Computed values

compound	system	functional	remark	⁶⁷Zn quadrupolar coupling constant C_Q [MHz]
InGaZnO₄ (amorphous)	Zn atom (bonded to 4 O; 3.66 Å from the defect) at an O vacancy (charge 0; the missing O was bonded to 3 In and 1 Ga; nearest metals In at 1.5 Å, In at 2.1 Å, Ga at 2.5 Å, In at 2.8 Å and Ga at 3.5 Å)	HSE06 on r2SCAN geometries	such values missed their lab check; a learned potential made the glass	17.7